DFT results

Na3Fe2CrO6 (space group C2/m) by r²SCAN+U (remark: the magnetic order is undecided) → largest atomic moment 4.01 μB, magnetisation 0.00 T, lead of parallel spins over the best other order -25 meV per magnetic atom